Calculated properties

When unstrained BaTiO3 (phase not stated) is measured, the electron mass is 10 m_e (smallest effective mass, slightly oxygen-deficient). We ran PBEsol+U on cubic BaTiO3 in Pm-3m (+2% uniaxial strain along [001]) and found that its CBM effective mass is 0.62 m_e.
We ran DFT (LDA) on a two-dimensional (2D) nanosheet of ordered In0.5Ga0.5S0.5Se0.5 and found that its CBM effective mass is 0.19 m_e.
When β-copper(I) tetraiodomercurate(II) ((100)-plane biaxial strain: -1.2%) is calculated with GFN1-xTB (tight binding), the CBM effective mass is 0.22 m_e.
We ran DFT (LDA) on Mg2TiSn3O10 in Cm and found that its CBM effective mass is 0.47 m_e.
When a two-dimensional (2D) nanosheet of germanium selenide (GeSe) is calculated with DFT (LDA) (remark: doubtful), the CBM effective mass is 0.12 m_e.
We ran DFT-r2SCAN on LiK5F6 in P-3m1 and found that its CBM effective mass is 0.57 m_e.
When β-strontium cyanamide is calculated with DFT-PBE, the CBM effective mass is 0.59 m_e.
We ran DFT-r2SCAN on K6ZnS4 in P63mc (-1.5% uniaxial strain along [11-20]) and found that its CBM effective mass is 0.41 m_e.